DFT results

We ran GGA-PBEsol on MgAl2NbO6 (space group R32) and found that its density of states within about 0.2 eV of the Fermi energy is 0.475 states/eV per atom. We ran r2SCAN+rVV10 on ordered Hf0.5Ti0.5NbC2 (space group C2/m) (-1% biaxial strain in the (100) plane) and found that its density of states within about 0.2 eV of the Fermi energy is 0.309 states/eV per atom. When Ba2ZrNbO6 (space group Fm-3m) is calculated with LDA, the density of states within about 0.2 eV of the Fermi energy is 0.217 states/eV per atom. When Sc2AlP3 (space group P-6m2) is calculated with MS2, the density of states within about 0.2 eV of the Fermi energy is 0.154 states/eV per atom.